Computed values

Q: What does DFT-PBEsol give for an ordered W0.5Mo0.5(010) slab (Cmmm, no. 65) (6.7 Å thin film)?
A: The vacuum work function is 4.9 eV.

Task: estimate the DFT-PBE result for a 2D sheet of IPTi (P3m1, no. 156) (3L) (remark: doubtful).
Answer: vacuum work function 3.7 eV

Q: What does AM05 give for a neutral P-on-Fe antisite in a sheet of FePS3 (30-atom cell)?
A: The vacuum work function is 4.5 eV.

Task: estimate the DFT (LDA) result for a Cd3SSe2(001) slab (Immm, no. 71) (5.9 Å thin film) (remark: doubtful).
Answer: vacuum work function 5.3 eV

Task: estimate the DFT-PBE result for a C49 Si2Ti(001) slab (7.1 Å thin film).
Answer: vacuum work function 4.4 eV
As measured, Si2Ti (Fddd) has a work function of 3.95 eV.

Task: estimate the DFT-PBE result for an anti-rutile NTi2(001) slab (6.0 Å thin film).
Answer: vacuum work function 2.9 eV

Q: What does DFT-PBEsol give for a MoSi6W2(001) slab (C222, no. 21) (19.9 Å thin film)?
A: The vacuum work function is 4.2 eV.

Q: What does DFT-r2SCAN give for Zn replacing Bi (Zn(Bi)) in a sheet of Bi2Te3 (12.5% Zn-doped)?
A: The vacuum work function is 5.7 eV.